According to r2SCAN meta-GGA, Co2N (Pbcn, orthorhombic) has a density of states within about 0.4 eV of the Fermi level of 0.939 states/eV per atom, a shear modulus (Hill average) of 88.19 GPa, a Young's modulus (Hill average) of 240.2 GPa, a Poisson's ratio (Hill average) of 0.362, a longitudinal speed of sound in a polycrystal of 7.027 km/s and a transverse speed of sound in a polycrystal of 3.270 km/s.
At the r2SCAN meta-GGA level, Sc2CrMnCSi2 (Cm, monoclinic) (ordered Cm structure with 33% unlike-atom pairs) (remark: doubtful) shows a density of states within about 0.4 eV of the Fermi level of 0.471 states/eV per atom, a spin polarisation near the Fermi level of 6.91 %, a largest spin moment on one atom of 2.008 μB and an energy relative to the Cm order with 100% unlike pairs of 12.56 meV/atom.
According to AM05, In5AlN4P2 (P3m1) (+2% uniaxial strain along [11-20]) has a density of states within about 0.4 eV of the Fermi level of 0.089 states/eV per atom.
According to GGA-PBEsol, SnTiSe4 (P-42c, tetragonal) (in the unit cell of SnGeSe4) has a density of states within about 0.4 eV of the Fermi level of 0.241 states/eV per atom.
According to optB88-vdW, Mg2Hg2Zn3CuS8 (Pm, monoclinic) (in the unit cell of Mg2Hg2Zn3CdS8) has a density of states within about 0.4 eV of the Fermi level of 0.320 states/eV per atom.
At the GGA-PBEsol level, VNi6Ge6 (P6/mmm) shows a density of states within about 0.4 eV of the Fermi level of 0.580 states/eV per atom, a spin polarisation near the Fermi level of -10.34 %, a shear modulus (Hill average) of 78.34 GPa, a Young's modulus (Hill average) of 203.7 GPa, an elastic constant C11 of 248.4 GPa and an elastic constant C12 of 116.0 GPa.
At the r2SCAN+rVV10 level, InBi4Se7 (P-3m1, trigonal) ((0001) biaxial strain, ε = +1%) (remark: doubtful: the average over energy may be far from the value at the Fermi level itself, and can even change the other way) shows a density of states within about 0.4 eV of the Fermi level of 0.242 states/eV per atom.
At the GGA-PBEsol level, Pu2SOF2 (P-4m2, tetragonal) (ordered P-4m2 structure with 67% unlike-atom pairs) (remark: doubtful) shows a density of states within about 0.4 eV of the Fermi level of 1.744 states/eV per atom and a spin polarisation near the Fermi level of 100 %.